{"formula": "TaNb₃As₂N₂", "sg": "Cm", "xc": "MACE-MPA-0 (machine-learned potential)", "remark": "doubtful: it relaxed to a cell whose proportions differ from the given one's by over 8%", "Hill-averaged shear modulus GH [GPa]": 48.65, "Young's modulus (Voigt–Reuss–Hill average) [GPa]": 135.0, "νH": 0.387, "vL (polycrystal) [km/s]": 5.363, "polycrystalline shear wave velocity [km/s]": 2.299, "elastic Debye temperature θD [K]": 318.1}
{"formula": "Li₂MgZrO₄", "sg": "I4̄m2", "case": "under uniaxial strain of +0.8% in the [001] direction", "xc": "PBE0", "computed minimum direct band gap [eV]": 5.700}
{"formula": "Cd₅BeS₃Se₃", "sg": "P3m1", "xc": "PBE+rVV10L", "CBM effective mass [m_0]": 0.11}
{"formula": "HgZnSeTe", "sg": "R3m", "case": "-1% biaxial strain in the (10-10) plane", "xc": "DFT (LDA)", "ΔE vs. the undeformed cell [meV atom⁻¹]": 1.328, "average in-plane stress (tensile positive) [GPa]": -0.784}
{"formula": "Zn2CdTe3", "sg": "Cmc21", "xc": "DFT (LDA)", "computed minimum direct band gap [eV]": 0.833}
{"formula": "In₃SbBi₂", "sg": "Pmm2", "case": "+2% biaxial strain parallel to (001)", "xc": "PBE+D3", "remark": "doubtful", "D(E) averaged from about 0.4 eV below to about 0.4 eV above EF [states/eV per atom]": 0.315, "ΔE vs. the undeformed cell [meV atom⁻¹]": 4.513}
{"formula": "Cu2ZnZrSe4", "sg": "I-42m", "xc": "DFT-r2SCAN", "atomic volume [Å³ per atom]": 23.1}
{"formula": "TaWCrN₃", "sg": "P3m1", "xc": "DFT-PBEsol", "total magnetic moment per atom [μB per atom]": 0.02}
{"formula": "CsAgF₂", "sg": "P4/mmm", "xc": "PET-MAD-S 1.6 (machine-learned potential)", "elastic constant C44 [GPa]": 5.40, "νH": 0.411}
{"formula": "Na₄RuIrO₆", "sg": "C2", "case": "under uniaxial strain of +1.5% in the [100] direction", "xc": "DFT-PBE", "computed bandgap energy [eV]": 0.27}
{"formula": "Hf₂S₃Se", "case": "ultrathin sheet", "xc": "DFT-PBE", "computed bandgap energy [eV]": 0.80}
{"formula": "Pb₂CaI₆", "sg": "P3m1", "case": "+1.5% biaxial strain parallel to (0001)", "xc": "DFT (LDA)", "computed bandgap energy [eV]": 2.02}